1. CuAu-ordered GaAlAs2 [P-4m2], Mo on Ga's site, an ordered alloy: DD-RSH-CAM shortest Mo–As bond length, q = +1 2.46 Å, off-center displacement of Mo (charge state +1) 0.04 Å, shortest Mo–As bond length, q = 0 2.50 Å, off-center displacement of Mo (charge state 0) 0.03 Å, shortest Mo–As bond length, q = -1 2.53 Å, off-center displacement of Mo (charge state -1) 0.02 Å